First-principles data

Q: What does PBEsol give for a rhodium atom occupying a tin lattice site in chalcopyrite cadmium tin arsenide [I-42d] (substituted fraction x = 1/8)?
A: The substitution energy E_sub is 1.01 eV.

Task: estimate the r2SCAN result for Cu substituting for Au (5-fold site) in La2IrAu3Ga4 [C222] (1 in 9).
Answer: substitution energy E_sub 0.67 eV

Q: What does PBEsol give for a zirconium atom occupying a hafnium lattice site in HfTaB4 [P6/mmm] (substituted fraction x = 1/4)?
A: The substitution energy E_sub is -0.05 eV.

Q: What does r2SCAN give for Cd substituting for Ga in Y4PdAg2Ga [R-3m] (1 in 4)?
A: The substitution energy E_sub is 0.62 eV.

Task: estimate the r2SCAN result for Zr substituting for Ti in TiRhCo4 [F-43m] (1 in 4) (remark: doubtful).
Answer: substitution energy E_sub -0.14 eV

Task: estimate the PET-OMat-S (machine-learned potential) result for a tin atom occupying an aluminum lattice site (site 1 of 2) in InAl2BP4 [R3m] (substituted fraction x = 1/8).
Answer: substitution energy E_sub 1.61 eV

Task: estimate the r²SCAN+SOC result for a lithium atom occupying a niobium lattice site in A15 Nb3Si [Pm-3n] (substituted fraction x = 1/24).
Answer: substitution energy E_sub 0.92 eV

Q: What does vdW-DF3-opt1 give for a phosphorus atom occupying a sulfur lattice site (next to 2 Cd, 1 Cu and 1 Ga) in CuCdGaS3 [Cm] (substituted fraction x = 1/18) (remark: doubtful: it includes the strain energy of another functional's geometry)?
A: The substitution energy E_sub is 1.64 eV.

Task: estimate the MS-B86bl result for a zinc atom occupying a cadmium lattice site (site 3 of 3) in cadmium iodide [P-3m1] (substituted fraction x = 1/12) (remark: doubtful: it includes the strain energy of another functional's geometry).
Answer: substitution energy E_sub 0.50 eV

Q: What does PBEsol give for P substituting for C (site 4 of 5) in Ti3VWC5 [R3m] (1 in 20)?
A: The substitution energy E_sub is 0.85 eV.

Q: What does r2SCAN give for Cl substituting for F in Rb2NaTiF6 [Fm-3m] (1 in 24) (remark: doubtful: the cells may differ in a second way, such as a distortion that only some of them made, so their differences needn't come from the stated change)?
A: The substitution energy E_sub is 1.75 eV.

Task: estimate the r2SCAN result for a sulfur atom occupying a selenium lattice site (site 1 of 2) in Pd5Se4 [P21/c] (substituted fraction x = 1/16).
Answer: substitution energy E_sub -0.05 eV

Task: estimate the LDA result for a chlorine atom occupying a selenium lattice site in HfGeSe [P4/nmm] (substituted fraction x = 1/16) (remark: doubtful: it includes the strain energy of another functional's geometry).
Answer: substitution energy E_sub 0.34 eV

Task: estimate the HSE06 result for an indium atom occupying a gold lattice site in Ca4AuGa3 [Pmm2] (substituted fraction x = 1/4).
Answer: substitution energy E_sub 0.57 eV

Task: estimate the r²SCAN+SOC result for a copper atom occupying a gold lattice site in Pd5AuIn4 [P4/mmm] (substituted fraction x = 1/4) (remark: doubtful: it includes the strain energy of another functional's geometry).
Answer: substitution energy E_sub 0.22 eV

Task: estimate the r²SCAN+D3(BJ) result for Ta substituting for Pd in B2 PdCu [Pm-3m] (1 in 16).
Answer: substitution energy E_sub -0.27 eV

Q: What does LDA give for an arsenic atom occupying a germanium lattice site in Ti4Co7Ge6 [Im-3m] (substituted fraction x = 1/12) (remark: doubtful: it includes the strain energy of another functional's geometry)?
A: The substitution energy E_sub is -0.20 eV.

Q: What does GAM give for a mercury atom occupying an indium lattice site (site 1 of 4) in In4Ga4Se7Te [Pm] (substituted fraction x = 1/8) (remark: doubtful: it includes the strain energy of another functional's geometry)?
A: The substitution energy E_sub is 1.30 eV.

Task: estimate the r²SCAN+SOC result for a bismuth atom occupying a germanium lattice site (site 1 of 4) in Ge4Si5C3 [P3m1] (substituted fraction x = 1/12) (remark: doubtful: it includes the strain energy of another functional's geometry).
Answer: substitution energy E_sub 0.96 eV

Task: estimate the SevenNet-l3i5 (machine-learned potential) result for Mg substituting for Sn in rock-salt SnTe [Fm-3m] (1 in 16).
Answer: substitution energy E_sub -0.84 eV

Q: What does mBEEF give for Cl substituting for Se in a sheet of PtSSe (1 in 12) (remark: doubtful: it includes the strain energy of another functional's geometry)?
A: The substitution energy E_sub is 1.04 eV.

Task: estimate the r2SCAN result for a gallium atom occupying a scandium lattice site in B1 scandium monosulfide (substituted fraction x = 1/16).
Answer: substitution energy E_sub 3.21 eV

Task: estimate the PET-MAD-S 1.6 (machine-learned potential) result for a germanium atom occupying a bismuth lattice site in Ca5Bi3 [P63/mcm] (substituted fraction x = 1/12).
Answer: substitution energy E_sub 0.59 eV

Task: estimate the r2SCAN result for an indium atom occupying a scandium lattice site in RbScGeBr6 [P312] (substituted fraction x = 1/6).
Answer: substitution energy E_sub 3.90 eV

Task: estimate the r²SCAN+SOC result for a zirconium atom occupying a tantalum lattice site (site 1 of 3) in Hf3Ta4NbC8 [P2/m] (substituted fraction x = 1/8) (remark: doubtful: it includes the strain energy of another functional's geometry).
Answer: substitution energy E_sub -0.50 eV

Task: estimate the PET-OMat-S (machine-learned potential) result for Ti substituting for Ca in Ca2IrPt3Si4 [C222] (1 in 6).
Answer: substitution energy E_sub 1.38 eV

Task: estimate the PBEsol result for an iron atom occupying an iridium lattice site in SrIr2Zn [R-3m] (substituted fraction x = 1/16).
Answer: substitution energy E_sub 0.30 eV

Task: estimate the PBEsol result for a zinc atom occupying a manganese lattice site in MgMnPt2 [P4/mmm] (substituted fraction x = 1/8) (remark: not the ground state).
Answer: substitution energy E_sub -0.76 eV

Task: estimate the PET-OMat-S (machine-learned potential) result for a bromine atom occupying a chlorine lattice site (site 2 of 2) in KLaIn2Cl6 [R3] (substituted fraction x = 1/18).
Answer: substitution energy E_sub 0.50 eV

Q: What does PET-OMat-S (machine-learned potential) give for a silver atom occupying a magnesium lattice site in Sr4Mg3 [Cmmm] (substituted fraction x = 1/12)?
A: The substitution energy E_sub is -0.04 eV.

Q: What does PBEsol give for a vanadium atom occupying a ruthenium lattice site in orthorhombic ruthenium diboride (substituted fraction x = 1/8)?
A: The substitution energy E_sub is -0.98 eV.

Task: estimate the PBEsol result for Sn substituting for Ta in GdTaO4 [P2/c] (1 in 4).
Answer: substitution energy E_sub 6.72 eV